CuC3NH4I [P-1] | r2SCAN+rVV10 | elastic stiffness C45: 2.7 GPa | elastic stiffness C46: 3.4 GPa | elastic stiffness C56: -0.2 GPa
orthorhombic Ga4 Ir1 La2 Rh1 [Amm2, no. 38] | DFT (r2SCAN) (remark: elastically unstable) | elastic stiffness C11: 94.7 GPa | elastic stiffness C12: 106 GPa | elastic stiffness C13: 67.0 GPa | elastic stiffness C22: 163 GPa | elastic stiffness C23: 72.9 GPa | elastic stiffness C33: 88.0 GPa